Simulation summary

Calculations on a B(Si) center in β-trisilicon tetranitride (electrically neutral, paramagnetic with 1 unpaired e⁻) with r2SCAN yield a B displacement from the ideal lattice site of 0.12 angstrom.